## monoclinic rubidium tantalate (space group C2/m), Ta-site vanadium, Wyckoff 4i, x = 0.26, y = 0, z = 0.7, growth conditions giving the defect its lowest formation energy
r2SCAN with HSE06 band edges results
energy of defect formation with the Fermi level at the gap centre: 1.02 eV

## rutile SnO2 (space group P42/mnm), Gd on Sn's site, in the growth that favours it most
r2SCAN with HSE06 band edges results
remark: further charges may be stable
energy of defect formation with the Fermi level at the gap centre: 2.71 eV

## ZnGaON (space group Pca21), Ho on Zn's site, in equilibrium with the phases into which the crystal would decompose
r2SCAN with HSE06 band edges results
remark: further charges may be stable
energy of defect formation with the Fermi level at the gap centre: 1.00 eV

## AgAsO4Zn (space group I-4), Zn-site Mn, equilibrated with the crystal's decomposition phases
r2SCAN with HSE06 band edges results
energy of defect formation with the Fermi level at the gap centre: 0.95 eV

## Hf2N2O (space group P1), Hf-site Nb, 1a site, fractional coordinates 0.0, 0.51, 0.5, growth limit where the defect forms most readily
r2SCAN with HSE06 band edges results
remark: further charges may be stable
energy of defect formation with the Fermi level at the gap centre: 0.11 eV

## GaLa2N3 (space group C2/c), N-site O, 8f (0.17, 0.32, 0.37), at equilibrium with the competing phases the host would decompose into
r2SCAN with HSE06 band edges results
energy of defect formation with the Fermi level at the gap centre: 0.24 eV

## Ba2C2F3O6Y (space group Pbcn), antisite Ba on the Y sublattice, at the defect's most favorable μ limit
r2SCAN with HSE06 band edges results
remark: further charges may be stable
energy of defect formation with the Fermi level at the gap centre: -0.52 eV

## Al4BaO7 (space group Pmn2_1), native Ba interstitial, at the defect's most favorable μ limit
r2SCAN with HSE06 band edges results
remark: further charges may be stable
energy of defect formation with the Fermi level at the gap centre: 1.02 eV

## Ba5O15Ta4 (space group P-3m1), Ta-site Ti, 2d (1/3, 2/3, z) with z = 0.9, growth limit where the defect's ΔHf is lowest
r2SCAN with HSE06 band edges results
energy of defect formation with the Fermi level at the gap centre: -0.04 eV

## GeO5Sr3 (space group P4/ncc), Ge-site As, at the defect's most favorable μ limit
r2SCAN with HSE06 band edges results
energy of defect formation with the Fermi level at the gap centre: 0.15 eV

## cubic indium sesquioxide, In-site Al, 8a site, fractional coordinates 0, 0, 0, growth limit where the defect forms most readily
r2SCAN with HSE06 band edges results
energy of defect formation with the Fermi level at the gap centre: 0.82 eV

## Sr3ZnPtO6 (space group R-3c), Co on Zn's site, in the growth that favours it most
r2SCAN with HSE06 band edges results
energy of defect formation with the Fermi level at the gap centre: 0.32 eV